{"compound": "Si dangling bond (backed by three O) with added OH near the interface of SiO2 on Si0.5Ge0.5(001) strained to Si", "system": "within non-crystalline SiO2, 3.2 Å from interface no. 2", "method": "DFT-HSE06", "remark": "one site in one model", "net spin moment (charge state 0) [μB]": 0.00}
{"compound": "gaseous NbF5(thf)", "system": "name: pentafluoro(tetrahydrofuran)niobium", "method": "binary-encounter-Bethe (BEB) theory on G0W0 levels//ωB97X-D3(BJ)", "remark": "not checked against measurements", "total electron-impact ionization cross section at 100 eV [Å²]": 21.4, "total electron-impact ionization cross section at 200 eV [Å²]": 18.6, "total electron-impact ionization cross section at 500 eV [Å²]": 11.8, "total electron-impact ionization cross section at 1000 eV [Å²]": 7.38}
{"compound": "gaseous BBr3(PMe3)", "system": "name: tribromo(trimethylphosphine)boron", "method": "G0W0@ωB97X-D3(BJ)//ωB97X-D3(BJ)", "binding energy of occupied level 1 (counted from the highest, with levels of like energy grouped) [eV]": 9.4, "binding energy of occupied level 2 (counted from the highest, with levels of like energy grouped) [eV]": 9.8, "binding energy of occupied level 3 (counted from the highest, with levels of like energy grouped) [eV]": 10.4, "binding energy of occupied level 4 (counted from the highest, with levels of like energy grouped) [eV]": 12.5, "binding energy of occupied level 5 (counted from the highest, with levels of like energy grouped) [eV]": 13.4, "binding energy of occupied level 6 (counted from the highest, with levels of like energy grouped) [eV]": 14.8}
{"compound": "gaseous SiMe", "system": "name: methylsilicon", "method": "binary-encounter-Bethe (BEB) theory on G0W0 levels//ωB97X-D3(BJ)", "remark": "not checked against measurements", "total electron-impact ionization cross section at 8 eV [Å²]": 0.192, "total electron-impact ionization cross section at 10 eV [Å²]": 0.710, "total electron-impact ionization cross section at 12 eV [Å²]": 1.46, "total electron-impact ionization cross section at 15 eV [Å²]": 2.43, "total electron-impact ionization cross section at 20 eV [Å²]": 4.29, "total electron-impact ionization cross section at 30 eV [Å²]": 6.43}
{"compound": "clean Ru(0001)", "system": "band of the C-C stretch of CH bonded to two C, Pt and Ru (mixed with the bend of CH bonded to two C, Pt and Ru; the lower in wavenumber of 2 such; 2 modes per cell) at the reacting site after the step Pt(MeCp)Me3 → C9H15Pt* + H* (Pt(MeCp)Me3 dissociates at a C-H bond of the ring's methyl), 1.0 nm² per periodic cell", "method": "DFT-PBEsol", "remark": "such values missed their lab check in r2SCAN+rVV10; the product may have lower forms", "harmonic wavenumber (intensity-weighted mean) [cm-1]": 926}
{"compound": "copper segregated at the W(001)∥TiN(001) coincidence interface", "system": "1 solute per 0.80 nm², 8:9 surface unit cell match, twist angle 45°, TiN strain -0.2% and -0.2%", "method": "DFT-r2SCAN", "remark": "not checked against measurements; an idealized interface, with no sites tried inside the TiN", "segregation energy from a substitutional site in bulk W (negative if bound) (most stable site) [eV]": -2.46}
{"compound": "non-crystalline HfO2 layer over a non-crystalline InGa3Zn2O8 underlayer", "system": "O atom (bonded to 1 N at 1.49 Å, 1 Ga at 1.91 Å and 1 Zn at 2.19 Å; bonded to the added N; 6.0 Å into the amorphous InGa3Zn2O8 from the other interface) at an O vacancy with added N (charge +1; 6.7 Å into the amorphous InGa3Zn2O8 from the interface) in a stack", "method": "PBEsol ΔSCF on HSE06 geometries", "remark": "atoms' shifts narrowly missed their lab check; one small model of the interface; includes a wider rearrangement of the stack", "core-level O 1s binding-energy shift (relative to the same atom without the defect) [eV]": 1.98, "initial-state part of the O 1s shift (relative to the same atom without the defect) [eV]": 2.11, "final-state (screening) part of the O 1s shift (relative to the same atom without the defect) [eV]": -0.13}
{"compound": "Mo(NH2)I4* + H* → Mo(NH2)I3* + HI* on the Mo/N-terminated β-Mo2N(001) surface", "method": "rev-vdW-DF2", "remark": "this method puts whole depositions too far uphill; close to its periodic image, so may depend on the cell's size; the program warned about an electronic state", "reaction energy (each species adsorbed separately) [eV]": 1.15}